| formula | symmetry | case | functional | remark | result |
|---|---|---|---|---|---|
| β-Si3N4(0001) terminated with 6.0 NH2/nm² and 6.0 NH/nm² | - | etch step (*N)SiF3 + HF(g) + HF(g) → *NH + HF(g) + SiF4(g) (HF breaking the last Si-N back bond, with a second HF as the proton's relay; once the site has reacted with 2 HF; the site also has a dative bond), simulation cell with a 1.50 nm² cross-section parallel to the surface | ωB97M-V//r²SCAN+rVV10 with a CCSD(T) cluster correction | not checked against measurements; a proton is already shared or passed in the adsorbed state; other bonds change too; the reference surface relaxed to a lower form | co-adsorption energy of both molecules before reaction (negative if bound) -1.43 eV |
| reconstructed hydroxylated tetragonal SrTiO3(001), SrO-terminated, with OH bridging two Sr and lattice OH, after replacing 0.8 OH per nm² by Br | - | reaction OH(surface) + 1/2 Br2(g) → Br(surface) + 1/2 O2(g) + 1/2 H2(g), simulation cell with a 1.21 nm² cross-section parallel to the surface | r²SCAN+rVV10 | not checked against measurements | mean reaction energy (from zero up to this coverage) 0.69 eV |
| OH-terminated α-cristobalite SiO2(101) with 4.9 single Si-OH groups per nm² | - | band of the rock of CH3 bonded to C (mixed with the C-C stretch of CH2 bonded to C and Si; wag of CH2 bonded to C and Si; one mode per cell) at the reacting site after the step O-H* + Si(nPr)Cl3 → O-Si(nPr)Cl2* + HCl, cell covering 1.6 square nanometres | PBEsol | not checked against measurements; the product may have lower forms; rough, from few k-points | infrared intensity (per cell, summed over both in-plane directions) 34 km/mol |
| hydroxylated monoclinic HfO2(001), with 7.6 bridging OH per nm² | - | band of the O-H stretch of hydrogen-bonded OH bonded to two Hf (the lower in wavenumber of 2 such; one mode per cell) at the reacting site before the step O-H* + O-HfCl3* → (O)2HfCl2* + HCl (earlier: HfCl4 binds at O-H and loses Cl as HCl; one surface proton had also moved), 1.1 nm² cell | PBEsol | such values missed their lab check in r2SCAN+rVV10 | harmonic wavenumber 2739 cm-1 |
| α-GaN | - | Cd–vacancy complex (Cd_Ga–Va_N), charge +2, atom: N with 3 Ga at 1.89 to 1.93 Å and 1 Cd at 2.14 Å, 2.1 Å from the defect | r²SCAN ΔSCF | such values missed their lab check | core-level N 1s binding-energy shift (relative to the perfect crystal) 0.19 eV; initial-state part of the N 1s shift (relative to the perfect crystal) 0.37 eV; final-state (screening) part of the N 1s shift (relative to the perfect crystal) -0.18 eV |
| atomic I on the (100) facet of CoSi with mixed Co/Si termination in the presence of 1.9 Cp ligands per square nanometre | - | 1.56 nm² of surface per periodic cell | rev-vdW-DF2 | this method missed its lab check on clean surfaces | adsorption energy (negative if bound) -2.80 eV |
| thermal ALD of ruthenium films on the Ru(10-11) substrate by sequential exposures to [Ru(acac)3] and H2O | - | doses: 10 Pa for 2 s then 100 Pa for 10 s, with 5 s purges, acac: acetylacetonate | a mean-field microkinetic model on optB88-vdW//rev-vdW-DF2 (worse than guessing on published processes) | this model missed its lab check; the precursor already loosens a ligand as it lands; the model has no sink for the precursor's carbon, so any that stays limits growth; no sign that the precursor is stable | highest temperature of the ALD window (scanned from 50 to 400 °C) 400 °C |
| H/Si(100)-(2×1) at 1 ML coverage (one H on each dimerized Si) | - | band of the antisymmetric Mo-N stretch of N bonded to C and Mo (mixed with the C-N stretch of N bonded to C and Mo; rock of CH3 bonded to C; one mode per cell) at the reacting site after the step Si-H* + Mo(NtBu)2(NMe2)2 → Si-Mo(NtBu)2(NMe2)* + HNMe2, cell covering 1.2 square nanometres | PBEsol | not checked against measurements; the product may have lower forms; rough, from few k-points | infrared intensity (per cell, summed over both in-plane directions) 17 km/mol |
| amorphous ternary oxide containing indium and zinc in a mole ratio of 2 to 1 | - | Zn atom (bonded to 5 O at 1.88 to 2.29 Å), undefected host, quenched structure no. 8 | HSE06 on r²SCAN geometries | such values missed their lab check; a learned potential made the glass | quadrupole coupling C_Q of ⁶⁷Zn -21.3 MHz |
| 4H-SiC | No. 186 | Mg–F complex (Mg_Si–F_i), 4H polytype, charge +1, C1 but nearly Cs symmetry, atom: the defect's F, with 1 C and 1 Mg as neighbours | r2SCAN | the ground state's spin is unsure | bond angle C-F-Mg 151 degrees |
| substitutional H on the Si site 3.1 Å below the Ni-terminated δ-Ni2Si(100) surface | - | b < a < c setting, H off-centre in the vacancy, vacancy formation included | r²SCAN+rVV10 on rescaled rev-vdW-DF2 geometries | the same calculation in rev-vdW-DF2 missed its lab check on pure metals | segregation energy (from the like site 3.5 Å deep, negative if this site is favored) 0.33 eV |
| clean Pt(111) | - | O atom (in C12H9Co2O6; bonded to C; O-C 1.14 Å; one of 2 alike) of reacted dicobalt hexacarbonyl tert-butylacetylene (split into C12H9Co2O6 (on Pt) and H (on Pt)), surface concentration Γ = 0.94 nm⁻² | r²SCAN ΔSCF on r²SCAN+rVV10 geometries | its lab check passed, but had no case like this; other products may be lower; a charge-transfer final state, so the main line may lie higher | core-level O 1s binding energy (from the Fermi level, calibrated to one measured line) 532.51 eV |
| HfZrO4 | No. 7 | W replacing Hf, polar orthorhombic phase, Hf and Zr in alternate (001) planes, charge +1, spin 1/2, about C1 symmetry, nucleus: Zr with 7 O at 2.02 to 2.27 Å, 3.42 Å from the atom with the most spin | DD-PBE0 on HSE06 geometries | hardly checked against measurements for such a metal; the isotropic part lacks core polarization | axial ⁹¹Zr hyperfine coupling b (A∥ = a + 2b) -0.77 MHz |
| reaction Mo((CH3)3CN)(N(CH3)2)2* → Mo((CH3)3CN)(N(CH3)2)* + N(CH3)2* on Si-terminated Mo5Si3(110) | - | - | RPBE//rev-vdW-DF2 | the barrier may be too low, as DFT didn't follow the whole path; the top lies below the separated reactants or products | activation barrier from the adsorbed reactant -0.08 eV |
| HF-induced rupture of the Si-O linkage in the Si(CH2CH2CF3)(OH)2-OSiH3 cluster (a model of a low-k film or a silane monolayer) in aqueous solution | - | explicit solvation by 3 further H2O, 1 mol dm⁻³ etchant, by an associative mechanism | ωB97M-V/SMD//B3LYP-D4 | this method missed its lab check | electronic energy of the product complex relative to the separated reactants -52.3 kJ/mol |
| amorphous multicomponent oxide with In, Ga and Zn cations in a mole ratio of 1:4:1 | - | O atom (bonded to 1 In, 2 Ga and 1 Zn; 3.81 Å from the defect) at interstitial H (charge +1; as a hydroxyl; nearest metals Ga at 2.5 Å, Ga at 2.6 Å, Ga at 2.6 Å, Ga at 3.1 Å and Ga at 3.2 Å) | r2SCAN | such values missed their lab check; a learned potential made the glass | quadrupole coupling C_Q of ¹⁷O 2.33 MHz; field-gradient asymmetry η 0.72 |
| gaseous TiCl3(acac) | - | name: (acetylacetonato)trichlorotitanium | binary-encounter-Bethe (BEB) theory on G0W0 levels//ωB97X-D3(BJ) | not checked against measurements | electron-impact ionization rate coefficient (Maxwellian electrons, kT = 2 eV) 6.1e-16 m³/s; electron-impact ionization rate coefficient (Maxwellian electrons, kT = 3 eV) 5.5e-15 m³/s; electron-impact ionization rate coefficient (Maxwellian electrons, kT = 5 eV) 3.7e-14 m³/s; electron-impact ionization rate coefficient (Maxwellian electrons, kT = 10 eV) 2e-13 m³/s |
| hexagonal wurtzite ZnO having Na on 8.33% of its cation sites and compensating vacancies on 4.17% of its O sites | - | stress-free, Zn44Na4O46 SQS supercell, one configuration | r²SCAN+rVV10 | - | effective coordination number of Zn 3.9; mean bond length of Zn 1.960 Å; effective coordination number of Na 3.4; mean bond length of Na 2.195 Å; effective coordination number of O 3.9; mean bond length of O 1.967 Å |
| Ti substituting for Sc at the coincidence interface of Al3Sc(111) with Si-terminated 3C-SiC(111) | - | substituting on the most compressed Sc site, one solute atom per 1.16 nm², matched at 4:13 surface cells, rotated by 13.9°, SiC strained by 4.1% and 4.1% | r2SCAN | not checked against measurements; an idealized interface, with no sites tried inside the SiC | segregation energy from a substitutional site in bulk Al3Sc (negative if bound) -0.80 eV |
| TiO2(101) (anatase, clean surface) | - | surface O atom (bonded to 3 Ti, and to Ti of the adsorbate; 0.5 Å below the adsorbate-free surface's top heavy atom) beside the adsorbed product of the step Ti(OiPr)4 → Ti(OiPr)3* + OiPr*, surface concentration Γ = 0.86 nm⁻² | HSE06 ΔSCF on r²SCAN+rVV10 geometries | its lab check passed, but had no case like this; the product may have lower forms | core-level O 1s binding energy (from the vacuum level of the adsorbate-free surface, calibrated to one measured line) 536.14 eV; core-level O 1s binding-energy shift (relative to the substrate's own line) 0.49 eV |
| HI adsorbed on a (111) rhodium surface already carrying 1.9 ethylcyclopentadienyl ligands per square nanometer | - | 1.57 nm² of surface per periodic cell | rev-vdW-DF2 | this method missed its lab check on clean surfaces; an adsorbed state may be short-lived; the clean surface was searched harder than the layer; the clean surface's cell may differ in width | change in adsorption energy from the clean surface (positive if weaker) 0.21 eV |
| gaseous Nb(NMe2)2 | - | name: bis(dimethylamido)niobium | CCSD(T)//ωB97X-D3(BJ) | not checked against measurements; spin-contaminated | vertical electron affinity 0.31 eV; adiabatic electron affinity 0.38 eV; anion vertical detachment energy 0.40 eV |
| amorphous In-Zn oxide (In:Zn = 1:1) | - | O atom (neighbours Zn at 1.84 Å (which has 4 O), Zn at 1.90 Å (4 O), In at 2.09 Å (5 O)), defect-free, quenched sample 5, 1 eV broadening, energy scale calibrated to ZnO's measured peak | LAK with a full core hole on r²SCAN geometries | such values missed their lab check; a learned potential made the glass | onset of the O K-edge absorption (where the cross-section reaches 0.25 Mb) 531.18 eV; centroid of the O K-edge absorption (over 528 to 548 eV) 538.39 eV; peak energy of the O K-edge absorption (1st of 4 peaks) 533.5 eV; peak energy of the O K-edge absorption (2nd of 4 peaks) 537.2 eV; peak energy of the O K-edge absorption (3rd of 4 peaks) 541.2 eV; peak energy of the O K-edge absorption (4th of 4 peaks) 546.3 eV |
| corundum (Al2O3) | - | C–vacancy complex (C_Al–Va_Al), charge +1, spin 3/2, about C1 symmetry, nucleus: O with 3 Al at 1.87 to 1.94 Å, 9.38 Å from the atom with the most spin, mean of 2 alike | r²SCAN on HSE06 geometries | a state with opposed spins is lower; the ground state is unsure | quadrupole coupling eQVzz/h of ¹⁷O -11.2 MHz; net spin on the atom (in its Voronoi cell) 0.685 electrons |
| Ru(EtCp)2 adsorbed on bare TiN(111), ending in Ti | - | molecular adsorption, coverage 0.68 nm⁻² | r²SCAN+rVV10 | the program warned about an electronic state; partly dissociated, with a bond stretched by over 18%; may include a change of the slab's magnetic state; the slab's magnetism is unchecked; the slab's magnetism is probably much exaggerated; at best metastable, as a reacted form is lower in r2SCAN+rVV10 | deformation energy of the surface 0.55 eV; deformation energy of the adsorbate 12.27 eV; interaction energy of the deformed adsorbate and surface -18.58 eV; nonlocal dispersion term of the adsorption energy -1.37 eV |
| amorphous ternary oxide containing gallium and zinc in a mole ratio of 1 to 2 | - | Zn atom (bonded to 4 O; 3.34 Å from the defect) at an O vacancy holding one H (charge -1; as H on metal; the missing O was bonded to 1 Ga and 3 Zn; nearest metals Zn at 1.8 Å, Zn at 1.9 Å, Ga at 2.3 Å, Zn at 2.4 Å and Zn at 3.3 Å) | HSE06 on r²SCAN geometries | such values missed their lab check; a learned potential made the glass; metals trap two of the electrons, and in HSE06 such forms are almost never as stable as charge +1; includes a lasting rearrangement of the glass | quadrupole coupling C_Q of ⁶⁷Zn -19.3 MHz |
| W | No. 223 | vacancy-mediated migration of Ir, occupying the W lattice site, associated with a missing W atom | RPBE on r²SCAN geometries | the same calculation in r2SCAN missed its lab check on differences between solutes | activation energy of diffusion with equilibrium vacancies 6.49 eV; activation energy of diffusion at a fixed vacancy concentration 3.02 eV |
| Cu | Fm-3m | Al-W pair (Al on Cu's site and W on Cu's site), 108-site supercell | r2SCAN | not checked against measurements; may not be converged with the k-mesh; only an order of magnitude, with no vibrational entropy | log10 of the equilibrium pairing constant (the pairs' concentration over the product of the lone atoms', all per host atom, in dilute solution at 100 °C) 2.2; log10 of the equilibrium pairing constant (the pairs' concentration over the product of the lone atoms', all per host atom, in dilute solution at 400 °C) 1.9 |
| ZnTe | No. 216 | vacant Te site, lowest formation energy configuration for each q | DD-r²SCAN | not checked against measurements | relaxation volume (charge 0) -13.9 Å³; slope of the formation energy with tensile biaxial strain in the (001) plane (charge 0, minimum over orientations) 19 meV/%; slope of the formation energy with tensile biaxial strain in the (001) plane (charge 0, maximum over orientations) 82 meV/%; slope of the formation energy with tensile strain under uniaxial stress along [110] (charge 0, minimum over orientations) 3 meV/%; slope of the formation energy with tensile strain under uniaxial stress along [110] (charge 0, maximum over orientations) 79 meV/% |
| the reaction Ta(CH3)3(NH)Cl2* → Ta(CH3)2(NH)Cl2* + CH3* on N-terminated ε-TaN(10-11) | - | - | rev-vdW-DF2 | - | Ta-C distance in the transition state (breaking bond) 2.95 Å; magnitude of the transition state's imaginary frequency (rigid slab) 78 cm-1; net Bader charge on the adsorbate in the transition state -1.55 e; zero-point correction to the forward barrier -0.02 eV |
| wurtzite ZnS with Mg on 8.33% of the cation sites | - | stress-free, one quasi-random Zn44Mg4S48 cell, uniform polarization reversal through the layered hexagonal structure | PBEsol | the same calculation in r2SCAN+rVV10 missed its lab check; real films switch at far lower fields | intrinsic coercive field from the path's steepest slope (forward) 37.0 MV/cm; intrinsic coercive field from the path's steepest slope (backward) 36.6 MV/cm |
| thermal ALD of NiSi on Ni/Si-terminated NiSi(010) (axes b < a < c) from Ni(CH2CHCH2)Cp, then SiHCl3, then H2 | - | doses: 10 Pa for 2 s then 100 Pa for 10 s then 100 Pa for 10 s, with 5 s purges | a mean-field microkinetic model on optB88-vdW//rev-vdW-DF2 (worse than guessing on published processes) | this model missed its lab check; growth from the precursor alone may be false; the precursor already loosens a ligand as it lands; the model has no sink for the precursor's carbon, so any that stays limits growth; some by-products' volatility is assumed; saturation is unsure, as dense layers rebuild the surface; unlimited, CVD-like growth from an endless supply of gas, off the film's composition, with solid C favoured | net Ni growth per cycle (400 °C) 95 atoms/nm²; net Si growth per cycle (400 °C) 2.7 atoms/nm² |